Computed values

| Crystal | Space group | System | Theory | Result |
|---|---|---|---|---|
| ordered Sr₅Ge₁.₅Si₁.₅ | F222, No. 22 | biaxially strained by +3% in the (100) plane | PET-OMAD-S (machine-learned potential) | E(ε) − E(0) 12.32 meV per atom; average in-plane stress (σ_xx + σ_yy)/2 (tensile > 0) 1.999 GPa |
| ZrMoN2 | P3m1 | +2.25% shear strain between [0001] and [1-100] | PET-OMAD-S (machine-learned potential) | E(ε) − E(0) 2.920 meV per atom; τ 3.769 GPa |